DFT results

(010) β-Ga2O3 hydroxylated to 5.8 bridging and 5.8 terminal OH/nm², C atom (in C6H18N3Zr; bonded to 3 H and N; one of 6 alike) of the adsorbed product of the step O-H* + Zr(NMe2)4 → O-Zr(NMe2)3* + HNMe2, adsorbate coverage of 0.73 per nm²
functional: HSE06 ΔSCF on r2SCAN+rVV10 geometries
remark: not checked against measurements; the product may have lower forms
C 1s core-level shift (CLS) vs. gas-phase Zr(NMe2)4 C bonded to 3 H and N, mean of 8 alike atoms: -0.75 eV

adsorbate-free Mo (110) facet, C atom (bonded to H and 2 C, and to 2 Mo of the surface; one of 2 alike) of intact adsorbed (benzene)(1,3-cyclohexadiene)ruthenium, adsorbate coverage of 0.89 per nm²
functional: r2SCAN ΔSCF on r2SCAN+rVV10 geometries
remark: not checked against measurements; partly dissociated, with a bond stretched by over 18%
core-level C 1s binding-energy shift (relative to C bonded to H, 2 C and Ru in gaseous Ru(C6H6)(chd), a weighted mean over 7 such atoms, after adding the adsorbate-free surface's work function): -0.78 eV
initial-state part of the C 1s shift (relative to C bonded to H, 2 C and Ru in gaseous Ru(C6H6)(chd), a weighted mean over 7 such atoms, after adding the adsorbate-free surface's work function): 1.79 eV
final-state (screening) part of the C 1s shift (relative to C bonded to H, 2 C and Ru in gaseous Ru(C6H6)(chd), a weighted mean over 7 such atoms, after adding the adsorbate-free surface's work function): -2.57 eV

bare AlN(10-10) surface, C atom (in C12H10Co2O6; bonded to O and Co; one of 3 alike) of reacted dicobalt hexacarbonyl tert-butylacetylene (rearranged), adsorbate coverage of 0.59 per nm²
functional: HSE06 ΔSCF on r2SCAN+rVV10 geometries
remark: not checked against measurements; other products may be lower; less sure, as electrons probably drifted into a level that the hole pulls down
core-level C 1s binding-energy shift (relative to C bonded to O and Co in gaseous CCTBA, a mean over 6 such atoms): -0.75 eV

fluorinated wurtzite ZnO(10-10) (F coverage 11.9 nm⁻²), C atom (in C5HF6O2; bonded to O and 2 C; one of 2 alike) of reacted hexafluoroacetylacetone (enol) (split into C5HF6O2 (on Zn) and H (on O)), adsorbate coverage of 0.75 per nm²
functional: r2SCAN ΔSCF on r2SCAN+rVV10 geometries
remark: not checked against measurements; the surface is metastable, as it has a lower form; other products may be lower; less sure, as electrons probably drifted into a level that the hole pulls down
core-level C 1s binding-energy shift (relative to C bonded to O and 2 C in gaseous Hhfac, a mean over 2 such atoms): -0.76 eV
final-state (screening) part of the C 1s shift (relative to C bonded to O and 2 C in gaseous Hhfac, a mean over 2 such atoms): -1.51 eV

bare W(110), C atom (in C3NiO3; bonded to O and Ni) of the adsorbed product of the step Ni(CO)4 → Ni(CO)3* + CO*, coverage 0.88 per nm²
functional: PBEsol ΔSCF on r2SCAN+rVV10 geometries
remark: not checked against measurements; the product may have lower forms
C 1s BE shift (adsorbate-free surface WF added, ref. C bound to O and Ni in Ni(CO)4 gas): -3.09 eV

monoclinic ZrO2 (space group P21/c), C on O's site next to La on Zr's site, charge +3, on the O site with 3 Zr at 2.05 to 2.16 Å, atom: C with 2 O at 1.31 to 1.32 Å and 2 Zr at 2.47 to 2.62 Å, part of the defect
functional: r2SCAN ΔSCF
remark: such values missed their lab check; less sure, as charge may have moved towards the hole
ΔE_B(C 1s) relative to C_i (q = +4): -3.37 eV
final-state relaxation contribution to the C 1s BE shift (reference: C interstitial at charge +4): -0.52 eV

(-111) face of monoclinic-phase HfO2 hydroxylated to 2.3 terminal and 2.3 bridging OH nm⁻² with 2.3 coadsorbed H2O nm⁻², C atom (bonded to 2 H, C and S) of intact adsorbed EtSH, adsorbate coverage of 0.76 per nm²
functional: PBEsol ΔSCF on r2SCAN+rVV10 geometries
remark: not checked against measurements
C 1s core-level shift vs. C bonded to 2 H, C and S in gas-phase EtSH: -1.04 eV

bare hexagonal La2O3(0001), C atom (bonded to 3 H and Si; one of 2 alike) of intact adsorbed SiMe2(NMe2)2, coverage 0.83 per nm²
functional: HSE06 ΔSCF on r2SCAN+rVV10 geometries
remark: not checked against measurements; a little less sure, as it converged slowly
ΔE_b(C 1s) vs. C bound to 3 H and one Si in gaseous (CH3)2Si[N(CH3)2]2: -1.40 eV

amorphous Al2O3 with 7.2 OH per nm², C atom (bonded to 3 H and N; one of 6 alike) of intact adsorbed SiH(NMe2)3, coverage 0.90 per nm²
functional: PBEsol ΔSCF on r2SCAN+rVV10 geometries
remark: not checked against measurements; one small patch, and a learned potential made the glass; the surface is metastable, as it has a lower form
C 1s binding energy shift with respect to C bound to 3 H and one N in gaseous tris(dimethylamino)silane: 0.11 eV

adsorbate-free Al (111) facet, C atom (in C5H5; bonded to H and 2 C; one of 4 alike) of the adsorbed product of the step CoCp2 → Co(C5H5)* + C5H5*, adsorbate coverage of 0.91 per nm²
functional: r2SCAN ΔSCF on r2SCAN+rVV10 geometries
remark: not checked against measurements; the product may have lower forms
XPS chemical shift of C 1s vs. C bonded to 4 H in CH4(g) (adsorbate-free surface work function added): -2.62 eV
C 1s binding-energy shift excluding final-state relaxation, with the pre-adsorption surface work function added (reference: C bonded to 4 H in gas-phase CH4): 1.20 eV
final-state (FS) term of the C 1s CLS (ref. C bound to 4 H in CH4 gas, adsorbate-free surface WF added): -3.82 eV

InGaZnO4 (amorphous, 6.9 surface OH per nm²), C atom (in C5H14NOSn; bonded to 3 H and N; one of 2 alike) of the adsorbed product of the step O-Sn(iPr)(NMe2)2* + H2O → O-Sn(iPr)(NMe2)(OH)* + HNMe2 (earlier: Sn(iPr)(NMe2)3 binds at O-H and loses NMe2 as HNMe2), adsorbate coverage of 0.86 per nm²
functional: PBEsol ΔSCF on r2SCAN+rVV10 geometries
remark: not checked against measurements; one small patch, and a learned potential made the glass; the surface is metastable, as it has a lower form; the product may have lower forms
core-level C 1s binding-energy shift (relative to C bonded to 3 H and N in gaseous Sn(iPr)(NMe2)3): -0.42 eV

bare rutile-phase TiO2 (110) substrate, C atom (in C5H7O2; bonded to H and 2 C) of reacted acetylacetone (enol) (split into C5H7O2 (on Ti) and H (on O)), adsorbate coverage of 0.87 per nm²
functional: PBEsol ΔSCF on r2SCAN+rVV10 geometries
remark: not checked against measurements; other products may be lower
C 1s BE shift (ref. C bound to H and 2 C in Hacac vapor): -0.12 eV

O/TiN(111) (1 ML in bulk-continuation N sites, 1/3 of the O present as OH), C atom (in C12H35HfN4; bonded to 2 H, N and C; one of 4 alike) of reacted Hf(NEtMe)4 (turned into C12H35HfN4 (with H3 from the slab, on O)), adsorbate coverage of 0.62 per nm²
functional: RPBE ΔSCF on r2SCAN+rVV10 geometries
remark: not checked against measurements; an idealized termination; other products may be lower; the hole is probably overscreened in this small cell
core-level C 1s binding-energy shift (relative to C bonded to 2 H, N and C in gaseous Hf(NEtMe)4, after adding the adsorbate-free surface's work function): -0.10 eV

adsorbate-free Rh (111) facet, C atom (bonded to 3 H and Si; one of 3 alike) of intact adsorbed SiMe3(OH), adsorbate coverage of 1.01 per nm²
functional: PBEsol ΔSCF on r2SCAN+rVV10 geometries
remark: not checked against measurements
core-level C 1s binding-energy shift (relative to C bonded to 3 H and Si in gaseous SiMe3(OH), after adding the adsorbate-free surface's work function): -0.82 eV

amorphous SiO2 with 4.1 Si-CH3 per nm², C atom (in C5H8O2; bonded to 3 H and C; one of 2 alike) of reacted acetylacetone (enol) (turned into C6H11O2 (with CH3 from the slab, on Si)), coverage 0.69 per nm²
functional: HSE06 ΔSCF on r2SCAN+rVV10 geometries
remark: not checked against measurements; one small patch, and a learned potential made the glass; other products may be lower
C 1s chemical shift relative to C bonded to 3 H and C in gas-phase Hacac, mean of 2 such atoms: -1.24 eV

clean Ge(100)-p(2×2) surface with asymmetric dimers, C atom (bonded to H, 2 C and Zr; one of 5 alike) of intact adsorbed ZrCp(NMe2)3, adsorbate coverage of 0.78 per nm²
functional: PBEsol ΔSCF on r2SCAN+rVV10 geometries
remark: not checked against measurements; less sure, as electrons probably drifted into a level that the hole pulls down
C 1s core-level shift (CLS) vs. C bonded to H, 2 C and Zr in gas-phase ZrCp(NMe2)3: 0.90 eV